First-principles data

| compound | case | method | remark | lower-bound log₁₀ uptake-rate ratio, TiN(100)/SiO2, at 400 °C | lower-bound log₁₀ uptake-rate ratio, TiN(100)/SiO2, at 550 °C | upper limit of log10 of the uptake rate on TiN(100) over that on SiO2 at 400 °C | upper limit of log10 of the uptake rate on TiN(100) over that on SiO2 at 550 °C |
|---|---|---|---|---|---|---|---|
| TiN(100) (bare) versus OH-terminated a-SiO2 at 4.1 per nm² | initial uptake of MoCl5 after the inhibitor pyridine (100 Pa; a full layer wherever it stays), precursor at 10 Pa | transition-state theory on optB88-vdW//r2SCAN+rVV10 (no better than guessing on published processes) | r2SCAN+rVV10 missed its lab check on sticking probabilities; first steps on ideal surfaces, not a film's selectivity; one patch of a glass that a learned potential made; the limits are for a further step that takes 1 s or no time; the slab has a lower form; this approach missed its lab check on selectivity; uptake on SiO2 may be too low; uptake on TiN(100) may be too high | -2.3 | -4.7 | 0.4 | 1.0 |